compound  space group  theory  enthalpy of formation [eV atom⁻¹]
Cu$_{3}$GaO$_{6}$Y$_{2}$  C2/m  MACE-MPA-0 (machine-learned potential)  -2.10